HBr-adsorbed AlN(101̄0) (surface density 2.2 HBr nm⁻², no preadsorbed species), surface area of 0.93 nm² per cell / r²SCAN+rVV10 / mean Bader charge (added H bonded to 1 N) 0.40 e / mean H-N bond length (added H bonded to 1 N) 1.025 Å
Si(110), with one H on each top Si atom, etch step F2(g) → F (on a further H) + F (on the site's neighbour Si), with the surface's Si-H parted, which frees HF (the first reaction of F2 near the Si-Si chain bond of (*Si)(*SiH)2SiF), 1.25 nm² cell / r²SCAN+rVV10 (remark: not checked against measurements) / reaction energy (from the separated reactants to the product) -6.93 eV
InGaZnO₄ (amorphous, quench rate = 270 K/ps), O atom (neighbours Zn at 1.92 Å (which has 3 O), Zn at 1.95 Å (4 O), Zn at 2.05 Å (5 O), In at 2.16 Å (6 O); 2.74 Å from the defect) at interstitial H (charge -1; as H on metal; nearest metals Zn at 1.7 Å, In at 1.8 Å, Ga at 2.5 Å, Zn at 3.3 Å and Zn at 3.3 Å) / DFT (r2SCAN) (remark: not checked against measurements; a learned potential made the glass; usually not the lowest form at this charge; without the cell's charged background, about 0.2 eV higher per unit of positive charge; with the core hole its sign may differ) / initial-state O 1s binding-energy shift (relative to its element's mean in the defect-free film) -0.16 eV / initial-state O 1s binding-energy shift (relative to the same atom without the defect) 0.32 eV
polar orthorhombic HfO₂ (space group Pca2_1) with 12.5% of the cations replaced by In and 12.5% by Nb, fully relaxed Hf₂₄In₄Nb₄O₆₄ supercell, one special quasi-random structure / DFT-PBEsol (remark: not checked against measurements) / Hill bulk modulus 195 GPa / Hill shear modulus 102 GPa